First-principles data

| Compound | Symmetry | Case | Theory | Remark | Result | experimental value |
|---|---|---|---|---|---|---|
| MoB4 | Immm | (110) surface, 10.1 Å film | DFT-PBEsol | - | surface energy 2.29 J/m² | - |
| VCa₃CAs₂ | P6̄m2 | - | DFT-PBE | - | mean density of states in a window of roughly ±0.4 eV centred on E_F 0.600 states/eV per atom; spin polarization near the Fermi level 26.74 %; maximum site-projected spin moment 1.635 Bohr magnetons | - |
| MoSSe | P63mc | sheet, 1 layer | DFT (LDA) | doubtful | electron affinity χ 3.60 eV | - |
| ordered Cd₀.₅Mg₀.₂₅Hg₀.₂₅S₀.₅Te₀.₅ | Cm | - | hybrid DFT (HSE06) | doubtful: it includes the strain energy of another functional's geometry | enthalpy of mixing ΔH_mix from the P3m1 end members CdHgSTe and CdMgSTe -12.06 meV atom⁻¹ | - |
| BiSbSe3 | C2/m | sheet, 2 layers | DFT (LDA) | - | calculated band-gap energy 0.41 eV | - |
| ordered Si₀.₁₂₅Ge₀.₈₇₅ | P4̄3m | - | GFN1-xTB (tight binding) | - | Hill-averaged shear modulus G_H 34.45 GPa; VRH-averaged elastic modulus E 88.56 GPa; enthalpy of mixing ΔH_mix with respect to pure Fd3̄m silicon and Fd3̄m germanium -18.91 meV atom⁻¹; Poisson's ratio (Hill) 0.285; Vickers hardness (empirical model) 5.201 GPa; longitudinal wave speed c_L in a polycrystal 4.976 km/s | - |
| Mg3H2Cl4 | - | (100) film, about 7 Å thick (on the ordered crystal's own axes), with F for the outermost Cl | HSE06@PBE | - | electron affinity χ 1.63 eV | - |
| ordered Ga₁.₅Al₀.₅NP | Cm | - | PET-MAD-S 1.6+D3(BJ) (machine-learned potential) | - | volume 15.1 Å³ per atom | - |
| BC₂As | Pmm2 | neutral B vacancy, +1% biaxial strain in the (100) plane, 32-atom supercell | DFT-PBEsol | - | mean density of states in a window of roughly ±0.4 eV centred on E_F 0.114 states/eV per atom | - |
| ordered Mg₀.₅Zn₀.₅F₂ | Cmmm | (100) face, 13.4 Å thick | DFT-PBEsol | doubtful: it includes the strain energy of another functional's geometry | surface energy 0.54 J/m² | - |
| Sr2CoMnO5 | P4/mmm | - | WC | doubtful | mean density of states in a window of roughly ±0.4 eV centred on E_F 0.488 states/eV per atom; spin polarization near the Fermi level -59.93 % | - |
| NbPO5 | P4/nmm | neutral P vacancy, 28-atom cell | DFT-PBEsol | - | total magnetic moment per cell 5 Bohr magnetons; maximum site-projected spin moment 0.917 Bohr magnetons | - |
| rutile (titania) | - | (100) face, 6.9 Å thick | DFT-PBE | - | electron affinity χ 5.59 eV | TiO2 (rutile, P42/mnm): electron affinity = 3.9 eV (approximate) |
| PtHfSi₂ | Pmn2₁ | (100) face, 8.2 Å thick | WC | - | mean density of states in a window of roughly ±0.2 eV centred on E_F 0.387 states/eV per atom | - |
| HfSiC₂ | R3m | neutral Si vacancy, supercell size: 28 atoms | DFT-PBE | - | total magnetic moment per cell 2 Bohr magnetons; maximum site-projected spin moment 0.126 Bohr magnetons | - |
| ZnCdMgO₃ | Cm | neutral Zn self-interstitial, 36-atom supercell, elemental reference states | DFT (r2SCAN) | - | E_form 2.88 eV | - |